Calculated properties

nickel metavanadate in C2/m, monoclinic
functional: MACE-MPA-0 (machine-learned potential)
remark: without LO-TO splitting
highest zone-center phonon: 976 cm-1